First-principles data

Crystal  Symmetry  System  Method  Remark  Result
Pd2NiAu  R-3m  (11-20) surface, 8.3 Å film  DFT-r2SCAN  -  net spin moment 0.40 μB per atom
TiSn2TaSe8  C2/m, no. 12  Sn_{Se}^0 (site 3 of 4), vs. pure elements, 24 atoms/cell  HSE06+D3(BJ)  doubtful: it includes the strain energy of another functional's geometry  E_form 1.36 eV
In2GaTe3  I4/mmm, no. 139  -  MACE-MPA-0 (machine-learned potential)  -  elastic stiffness coefficient c44 13.87 GPa; Poisson's ratio (Hill) 0.308; isotropic aggregate VP 3.127 km/s; polycrystalline transverse sound velocity 1.648 km/s; Debye temperature from elastic constants 177.9 K
NbRuCu4  F-43m  Pd substituting for Ru, 25% Pd  DFT-HSE06  -  D(E) averaged from about 0.4 eV below to about 0.4 eV above EF 0.383 states/eV per atom
chalcopyrite CdSiP2  -  Te_{Si}, 1-in-10 replacement  r²SCAN+rVV10  -  substitution energy E_sub 3.43 eV
CuAlSTe  I212121, no. 24  Cd_{Al}, 1-in-8 replacement  DFT-r2SCAN  -  substitution energy E_sub 1.02 eV
AuSnBi2  Pmmn, no. 59  -  PBEsol+D3(BJ)  doubtful: it includes the strain energy of another functional's geometry  E_f 0.01 eV/atom
PbSb2O6  P-31m, no. 162  -  r²SCAN-L  -  E_f -1.54 eV/atom
Ga3PAs2  Pm, no. 6  -  DFT-r2SCAN  -  VRH shear modulus G 51.05 GPa; Hill-averaged Young's modulus 125.6 GPa; Poisson's ratio (Hill) 0.230; Vickers hardness (empirical model) 7.709 GPa; isotropic aggregate VP 5.431 km/s; polycrystalline transverse sound velocity 3.216 km/s
Ta2NbW3Mo6(001) slab  Immm, no. 71  film thickness 13.4 Å  DFT-PBEsol  -  computed bandgap energy 0.00 eV
Al8Ge  I4/mmm, no. 139  V_{Al}^0 (next to 10 Al and 2 Ge), 27-site supercell, μ_Ge at the Ge-rich limit  DFT-PBEsol  doubtful  E_form 0.59 eV
Sr3MnFeO7  I4mm, no. 107  N_{O} (next to 1 Fe and 1 Mn), 1-in-28 replacement  DFT-PBEsol  doubtful  total spin magnetic moment of the cell 25.86 Bohr magnetons